Computed values

Within MACE-MPA-0 (machine-learned potential), the point defect S_{Pt}[0] (site 3 of 5) in Pt5S5Se3Te2 (#156) (45-atom host supercell, chemical potentials taken from the elemental phases) (remark: doubtful: it includes the strain energy of another functional's geometry) is found to have a defect formation energy of 2.20 eV.
Within DFT-HSE06, the point defect V_{Pt}[0] (8-fold site) in Pt3Mg5 (#2) (in the platinum-rich limit, using a cell of 32 atoms) (remark: doubtful: it includes the strain energy of another functional's geometry) is found to have a defect formation energy of 1.93 eV.